Calculated properties

formula  symmetry  functional  remark  result
KBaP  F-43m, #216  r²SCAN  doubtful: two programs disagree under PBEsol  refractive index n (λ = 193 nm) 1.482
CoWO3F2  Cmcm, #63  PBE+U  -  net magnetization 0.00 μB/atom